Calculated properties

Ga-site-doped GaN (P63mc, [Ti]/([Ti]+[Ga]) = 2.78%, N_Ti = 1.2×10²¹ cm⁻³), periodic array of neutral dopants, undoped r2SCAN lattice, site symmetry m, no SOC | TASK on r2SCAN geometries (remark: not checked against measurements; another form is close in energy, and other methods may prefer it; dopant states pin the Fermi level, so the carrier count is an estimate) | mean energy of the third-lowest majority-spin Ti d conduction-band level relative to the VBM: 4.97 eV | bottom of the third-lowest majority-spin Ti d level in the conduction band (above the valence band edge): 4.49 eV | top of the third-lowest majority-spin Ti d level in the conduction band (above the valence band edge): 5.29 eV | occupation of the third-lowest majority-spin Ti d level in the CB: 0.0 % | share on Ti of the third-lowest majority-spin Ti d level in the conduction band: 56 %